Calculated properties

DFT (LDA) run on K₂Ti₂O₅ (C2/m) finished: calculated energy band gap = 3.24 eV
optB88-vdW run on Ni₅GaAs (P4/mmm) finished: calculated energy band gap = 0.00 eV
DFT (LDA) run on BaTaO2 (C2/m) finished: calculated energy band gap = 0.00 eV
r²SCANh run on LiRhSe₂ (P-3m1), pressurized to 4 GPa finished: calculated energy band gap = 1.10 eV
DFT-HSE06 run on HgCd₃S₃Te (R3m) finished: calculated energy band gap = 0.22 eV
DFT-HSE06 run on SnMgSeTe (P6₃mc) finished: calculated energy band gap = 1.22 eV
mBJ run on BaSc₄O₇ (Pmn2₁), lattice parameters set to BaGa₄O₇ values finished: calculated energy band gap = 5.04 eV
DFT-PBEsol run on CdHgZn₂Te₄ (Pm), +2.4% biaxial (001) strain at constant perpendicular cell length (remark: doubtful: the gap is so narrow that the bands may be crossed or inverted) finished: calculated energy band gap = 0.14 eV
GW (G0W0 from LDA) run on rorisite (CaFCl) (P4/nmm), +2.4% biaxial strain in the (001) plane, other dimensions held finished: calculated energy band gap = 8.60 eV
DFT (LDA) run on Fe₂Pd₃ (Cmcm), collinear uudd ordering finished: calculated energy band gap = 0.00 eV
rMS-RPBEl run on Ca2CdAuZn4 (Pm) finished: calculated energy band gap = 0.00 eV
HSEsol run on PbAg₂AlSe₄ (I222) finished: calculated energy band gap = 0.00 eV
evGW0@r²SCAN run on NaGaCl₃Br (Cm), -2.4% strain applied along the [010] axis finished: calculated energy band gap = 7.38 eV
HISS run on Sr₄IrAg₃ (R-3m) finished: calculated energy band gap = 0.00 eV
DD-r²SCANH run on Sc₂GeO₅ (C2/c), +2% strain applied along the [010] axis finished: calculated energy band gap = 7.42 eV
DFT-PBEsol run on In4Ga2AlAs7 (C2) (remark: doubtful: the gap is so narrow that the bands may be crossed or inverted) finished: calculated energy band gap = 0.14 eV
evGW0@r²SCAN run on BiO2 (C2/c), +3% biaxial strain in the (001) plane, other dimensions held finished: calculated energy band gap = 2.17 eV; vs experiment: unstrained BiO2 (monoclinic, C2/c): optical gap 2.0 eV (powder, UV-Vis diffuse reflectance)
PBEsol+DMFT run on Co₃AgRu₃ (I4mm) finished: calculated energy band gap = 0.00 eV
DFT-r2SCAN run on Nb5Ag2 (I4/mmm) finished: calculated energy band gap = 0.00 eV
AM05 run on Hf₂Zr₂C₃O (R-3m), pressurized to 15 GPa finished: calculated energy band gap = 0.00 eV
HSE12s run on PtAu (Pm-3m) finished: calculated energy band gap = 0.00 eV; vs experiment: Au0.5Pt0.5 (alloy): band gap 0 eV (metallic, no gap)
DFT (LDA) run on PdPt2NiGe2 (P3m1), at 4.5 GPa finished: calculated energy band gap = 0.00 eV
vdW-DF-C09 run on ZrTi2Pt3Si3 (P3m1) finished: calculated energy band gap = 1.06 eV
DFT-r2SCAN run on Ca2NbN3 (C2/c), -1% biaxial strain in the (010) plane finished: calculated energy band gap = 2.59 eV
sX-LDA run on Sr₂CuO₂I (R-3m), -2.4% equibiaxial strain in (0001) finished: calculated energy band gap = 3.49 eV
B1WC run on BaVAsO6 (P-31m) finished: calculated energy band gap = 3.03 eV
DFT (LDA) run on IrPtPd₄Au₂ (I4/mmm) finished: calculated energy band gap = 0.00 eV
HSE12s run on LaPdZn (Pnma), -1% uniaxial strain along [001] finished: calculated energy band gap = 0.00 eV
DFT-HSE06 run on Ca₂MnBr₆ (R-3) finished: calculated energy band gap = 4.90 eV
GW (G0W0 from r²SCAN) run on MgAg₂GeTe₄ (C2) finished: calculated energy band gap = 1.21 eV
PBE0 run on PbH₄ (C2/c), pressurized to 2 GPa finished: calculated energy band gap = 5.09 eV
rVV10 run on CS2 (Cmce), at 4 GPa finished: calculated energy band gap = 1.98 eV